Calculations on the recoil ejection of SiF2 from the surface of initially bare β-Si3N4(10-10), then modified (added HF: 6.8 per nm²) (entire SiF₂ fragment knocked perpendicularly away from the surface, initially held by 2 Si–N bonds with its Si atom 2.26 Å lower than the highest atom, lateral cell area 1.32 nm², 0 K) with r²SCAN+rVV10 on r²SCAN geometries (remark: not checked against measurements) yield a neutral SiF₂ removal energy at frozen geometry of 8.44 eV. Calculations on the band of the skeletal bend at O bonded to C and two Ru (mixed with the Ru-C stretch of CH2 bonded to O and Ru; one mode per cell) at the reacting site after the step OMe* → H2C=O* + H* (earlier: OMe is adsorbed alone) on adsorbate-free Ru(0001) (in-plane cell area of 1.0 nm²) with r²SCAN+rVV10 (remark: the product may have lower forms) yield a participation of the named motion in the band of 46 %. Calculations on MoOBr surface species on a Mo₅Si₃(110) slab with silicon termination with detailed balance with unit sticking on optB88-vdW//rev-vdW-DF2 (remark: the same calculation in rev-vdW-DF2 missed its lab check on binding energies) yield a base-10 logarithm of the desorption rate constant in s⁻¹ at 200 °C of -33.4, a base-10 logarithm of the desorption rate constant in s⁻¹ at 300 °C of -24.3 and a base-10 logarithm of the desorption rate constant in s⁻¹ at 400 °C of -17.9. With HSE06 ΔSCF, we obtain for an O atom (bonded to 3 Hf at 2.08 to 2.21 Å; 2.4 Å from the defect's centre; 1.6 Å into the amorphous HfO2 from the interface) at an O vacancy (charge 0; 1.1 Å into the amorphous HfO2 from the interface) in a stack of amorphous HfO2 on amorphous InGa3Zn2O8 (remark: atoms' shifts narrowly missed their lab check; one small model of the interface) an O 1s BE shift vs. the same atom without the defect of 0.09 eV. Calculations on the point defect Li_Si in titanium silicocarbide (Ti₃SiC₂) (space group P6₃/mmc) with optB86b-vdW on r²SCAN geometries (remark: not checked against measurements) yield a defect formation energy of dissolved Li, chemical potentials fixed by bulk Li and bulk Si of 1.53 eV. With TASK, we obtain for interstitial H near the interface of SiO2 on relaxed Si0.25Ge0.75(001) (in Si₀.₂₅Ge₀.₇₅, 0.6 Å from interface 2, bonds to 2 Si in charge state +1, to 1 Si in charge state -1) (remark: one site in one model; a metastable level in HSE06; its rebonding leaves an atom further out short of a bond; the same calculation in HSE06 missed its lab check) an E_t − E_v (+1/0), Si₀.₂₅Ge₀.₇₅ of 0.40 eV. Calculations on the Si_Hf–Al_Si center in hafnium orthosilicate (HfSiO₄) (space group I4₁/amd) (charge state -1) with r²SCAN (remark: such values missed their lab check) yield a defect-induced change in the 1s binding energy of one oxygen atom 0.2 Å from the center of the defect (initial-state model, relative to the perfect crystal) of -0.34 eV, an average initial-state O 1s core-level shift (CLS, binding-energy scale) from pristine bulk for 2 atoms in the shell 2.6 Å from the defect center, lower in value of the shell's 2 environments of 0.27 eV, an initial-state O 1s core-level binding energy shift relative to the pristine crystal for an atom 2.6 Å from the defect center (higher value of 2 inequivalent site types at that distance) of 0.58 eV, an average initial-state O 1s core-level shift (CLS, binding-energy scale) from pristine bulk for 2 atoms in the shell 2.7 Å from the defect center, lower in value of the shell's 2 environments of -1.17 eV, an initial-state O 1s core-level binding energy shift relative to the pristine crystal for an atom 2.7 Å from the defect center (higher value of 2 inequivalent site types at that distance) of -0.84 eV and an O 1s binding-energy shift from the defect-free crystal in the initial-state approximation (average of 2 atoms 3.0 Å from the defect center) of -1.06 eV. With HSE06 on r²SCAN geometries, we obtain for a Ga atom (bonded to 4 O; 3.02 Å from the defect) at an O vacancy holding one H (charge +1; as H on metal; the missing O was bonded to 3 Ga; nearest metals Ga at 1.7 Å, Ga at 2.1 Å, Ga at 3.0 Å, Ga at 3.0 Å and Zn at 3.1 Å) in a-GaZnO (Ga:Zn = 2:1) (remark: such values missed their lab check; a learned potential made the glass) a gallium-71 quadrupolar coupling C_Q of -14.3 MHz. With r²SCAN, we obtain for the Hᵢ–Ag_Zn center in zinc blende ZnS (charge 0, C3v symmetry, local vibrational mode: the 4th highest of 4, mostly of atoms other than the defect's H, in a phonon gap) (remark: its lab check passed, but had no case like this) a deuterium isotopic shift Δν in the harmonic approximation (D substituted for the defect H) of -2.2 cm⁻¹, a harmonic isotopic frequency ratio ω_H/ω_D (D substituted for the H atom of the defect) of 1.010 and an isotopic shift of the harmonic frequency on replacing ³²S with ³⁴S at one site 1.37 Å from the H atom of the defect of -4.4 cm⁻¹. With r²SCAN+rVV10, we obtain for gadolinium-doped Hf₀.₂₅Zr₀.₇₅O₂, antipolar orthorhombic phase (Pbca), 12.5% of cation sites doped, 3.12% of oxygen sites vacant as compensation (stress-free, Zr₂₁Hf₇Gd₄O₆₂ SQS supercell, one configuration) an effective coordination number of oxygen of 3.4 and a mean bond length at O sites of 2.150 Å. Calculations on BH₂* on hfac-precovered Rh(111) (1.3 hfac/nm²) (1.57 nm² cell, hfac: hexafluoroacetylacetonate) with RPBE//rev-vdW-DF2 (remark: the same calculation in rev-vdW-DF2 missed its lab check on clean surfaces; the clean surface's cell may differ in width) yield a change in E_ads with respect to the pristine surface (positive = less strongly bound) of 0.08 eV. With LDA, we obtain for an antiparallel bilayer of GaSe-type AlS on GaS in AbbA CbbC stacking (site letters run upward, cations lowercase and anions uppercase, layers constrained to equal in-plane lattice constants) (remark: not checked against measurements) an energy relative to AbbA BaaB stacking of 4.54 meV per unit cell, an interlayer gap Δz between the interfacial atomic planes of 3.046 Å, an electrostatic potential step Δφ across the slab (vacuum above minus below) of 55.8 mV, an interlayer shear mode (SM) frequency for rigid layers of 18.1 cm⁻¹ and a layer-breathing phonon frequency with the layers treated as rigid of 32.5 cm⁻¹. Calculations on the band of the antisymmetric Al-C stretch of CH3 bonded to Al (one mode per cell) at the reacting site after the step O-SiMe3* + AlMe3 → O-AlMe2* + SiMe4 (earlier: SiMe3(NMe2) binds at O-H and loses NMe2 as HNMe2) on hydroxylated α-Al2O3(0001), with 15.3 bridging OH per nm² (1.4 nm² cell) with PBEsol (remark: not checked against measurements; the product may have lower forms; less sure, as it couples to atoms that were held) yield an infrared intensity per cell for polarization perpendicular to the surface of 1.5 km/mol. Calculations on SiHF₂ on the Si/Ti-terminated (0001) surface of Ti₅Si₃ with r²SCAN+rVV10//rev-vdW-DF2 (remark: the same calculation in rev-vdW-DF2 missed its lab check; run without spin, with rev-vdW-DF2's change with spin added; the program warned about an electronic state) yield a formation energy w.r.t. HF(g) + SiH₄(g) + H₂(g) of -4.58 eV. Calculations on the dissociation of adsorbed SiH₂Cl₂ into adsorbed SiHCl₂ and H on the Cl-covered, Si-terminated Mo₃Si(110) surface (8.9 Cl nm⁻²) (in-plane cell area 1.35 nm²) with harmonic transition-state theory on r²SCAN+rVV10//rev-vdW-DF2 (remark: the same calculation in rev-vdW-DF2 missed its lab check on clean surfaces' barriers; the barrier may be too low, as DFT didn't follow the whole path) yield a log10 of the reactive sticking coefficient at 300 °C, neglecting site blocking by the layer of -19.5. Calculations on the P_Si–Cl_C center in 4H-silicon carbide (space group P6₃mc) (4H polytype, charge +1, spin 1/2, on the hexagonal site of C and the hexagonal site of Si, about Cs symmetry, nucleus: Si with 4 C at 1.88 to 1.90 Å, 2.65 Å from the atom with the most spin, mean of 2 alike) with PBEsol on HSE06 geometries (remark: the isotropic part lacks core polarization) yield a ²⁹Si isotropic hf coupling (A_xx + A_yy + A_zz)/3 of -27.4 MHz and an A_dip(²⁹Si) (A∥ = A_iso + 2A_dip) of -1.20 MHz.